DFT results

Task: estimate the ωB97M-V without VV10//ωB97X-D3(BJ) result for gaseous Mo(NtBu)2Me (name: bis(tert-butylimido)(methyl)molybdenum) (remark: not checked against measurements).
Answer: mean electronic polarisability at zero frequency 27.1 Å3

Task: estimate the ωB97M-V without VV10//ωB97X-D3(BJ) result for gaseous CuCl(N2) (name: chloro(dinitrogen)copper) (remark: not checked against measurements).
Answer: mean electronic polarisability at zero frequency 7.77 Å3

Task: estimate the ωB97M-V without VV10//ωB97X-D3(BJ) result for gaseous In(NCO)3 (name: tris(isocyanato)indium) (remark: not checked against measurements).
Answer: mean electronic polarisability at zero frequency 13.9 Å3

Q: What does ωB97M-V without VV10//ωB97X-D3(BJ) give for gaseous GeH2(NH2) (name: amidodihydridogermanium) (remark: not checked against measurements)?
A: The mean electronic polarisability at zero frequency is 7.04 Å3.

Task: estimate the ωB97M-V without VV10//ωB97X-D3(BJ) result for gaseous SnF2(NH2)2 (name: diamidodifluorotin) (remark: not checked against measurements).
Answer: mean electronic polarisability at zero frequency 7.90 Å3

Q: What does ωB97M-V without VV10//ωB97X-D3(BJ) give for gaseous GeCl3(OEt) (name: trichloro(ethoxy)germane) (remark: not checked against measurements)?
A: The mean electronic polarisability at zero frequency is 14.8 Å3.

Task: estimate the ωB97M-V without VV10//ωB97X-D3(BJ) result for gaseous ZnMe2(OMe2) (name: (dimethyl ether)dimethylzinc) (remark: not checked against measurements).
Answer: mean electronic polarisability at zero frequency 12.8 Å3

Q: What does ωB97M-V without VV10//ωB97X-D3(BJ) give for gaseous BCl3(SMe2) (name: trichloro(dimethyl sulfide)boron) (remark: not checked against measurements)?
A: The mean electronic polarisability at zero frequency is 15.4 Å3.

Task: estimate the ωB97M-V without VV10//ωB97X-D3(BJ) result for gaseous InH2(iPr) (name: dihydrido(isopropyl)indium) (remark: not checked against measurements).
Answer: mean electronic polarisability at zero frequency 11.8 Å3

Task: estimate the ωB97M-V without VV10//ωB97X-D3(BJ) result for gaseous GaMe(NiPr2) (name: (diisopropylamido)(methyl)gallium) (remark: not checked against measurements).
Answer: mean electronic polarisability at zero frequency 19.8 Å3

Q: What does ωB97M-V without VV10//ωB97X-D3(BJ) give for gaseous Ta(OH) (name: hydroxotantalum) (remark: not checked against measurements)?
A: The mean electronic polarisability at zero frequency is 12.4 Å3.

Task: estimate the ωB97M-V without VV10//ωB97X-D3(BJ) result for gaseous Ti(NHMe)4 (name: tetrakis(methylamido)titanium) (remark: not checked against measurements).
Answer: mean electronic polarisability at zero frequency 19.3 Å3

Task: estimate the ωB97M-V without VV10//ωB97X-D3(BJ) result for gaseous Al(NH2)2 (name: diamidoaluminium) (remark: not checked against measurements).
Answer: mean electronic polarisability at zero frequency 8.39 Å3

Q: What does ωB97M-V without VV10//ωB97X-D3(BJ) give for gaseous ZnEt(OtBu) (name: (tert-butoxo)(ethyl)zinc) (remark: not checked against measurements)?
A: The mean electronic polarisability at zero frequency is 15.7 Å3.

Q: What does ωB97M-V without VV10//ωB97X-D3(BJ) give for gaseous GaFCl2 (name: dichlorofluorogallium) (remark: not checked against measurements)?
A: The mean electronic polarisability at zero frequency is 7.93 Å3.

Q: What does ωB97M-V without VV10//ωB97X-D3(BJ) give for gaseous AgCl(C2H4) (name: chloro(ethylene)silver) (remark: not checked against measurements)?
A: The mean electronic polarisability at zero frequency is 10.2 Å3.

Task: estimate the ωB97M-V without VV10//ωB97X-D3(BJ) result for gaseous TaCl2Br2 (name: dibromodichlorotantalum) (remark: not checked against measurements).
Answer: mean electronic polarisability at zero frequency 17.2 Å3

Q: What does ωB97M-V without VV10//ωB97X-D3(BJ) give for gaseous In(AsH3) (name: (arsine)indium) (remark: not checked against measurements)?
A: The mean electronic polarisability at zero frequency is 17.0 Å3.

Task: estimate the ωB97M-V without VV10//ωB97X-D3(BJ) result for gaseous GeMeF (name: fluoro(methyl)germanium) (remark: not checked against measurements).
Answer: mean electronic polarisability at zero frequency 6.90 Å3

Q: What does ωB97M-V without VV10//ωB97X-D3(BJ) give for gaseous HfCl4(NHMe2) (name: tetrachloro(dimethylamine)hafnium) (remark: not checked against measurements)?
A: The mean electronic polarisability at zero frequency is 19.2 Å3.

Task: estimate the ωB97M-V without VV10//ωB97X-D3(BJ) result for gaseous AlCl2(OH) (name: dichloro(hydroxo)aluminium) (remark: not checked against measurements).
Answer: mean electronic polarisability at zero frequency 8.02 Å3

Task: estimate the ωB97M-V without VV10//ωB97X-D3(BJ) result for gaseous HfHCl3 (name: trichlorohydridohafnium) (remark: not checked against measurements).
Answer: mean electronic polarisability at zero frequency 12.2 Å3

Task: estimate the ωB97M-V without VV10//ωB97X-D3(BJ) result for gaseous SiEtCl2 (name: dichloro(ethyl)silicon) (remark: not checked against measurements).
Answer: mean electronic polarisability at zero frequency 12.2 Å3

Task: estimate the ωB97M-V without VV10//ωB97X-D3(BJ) result for gaseous HfCl3(OCH2CF3) (name: trichloro(2,2,2-trifluoroethoxo)hafnium) (remark: not checked against measurements).
Answer: mean electronic polarisability at zero frequency 16.5 Å3